DFT results

Formula	Symmetry	Functional	Compression modulus [GPa]
Cs₁₂Cu₅V₆O₂₄	C2/m, no. 12	r²SCAN+U	23